Task: estimate the r2SCAN result for CdFrCl3 (Pm-3m) (+0.75% shear, axes [110] and [001]).
Answer: lowest zone-centre optic mode frequency (negative when imaginary) 49.46 cm⁻¹, average high-frequency dielectric constant 3.280 and directionally averaged long-wavelength refractive index 1.811

Task: estimate the optB86b-vdW result for Ni10PtFe (C2/m) (uniaxial [010] strain of -2.4%).
Answer: net spin moment 0.8 μB per atom